formula	space group	functional	mean atomic volume [Å^3/atom]
MgNiSiO4	Pnma	r2SCAN+U	10.2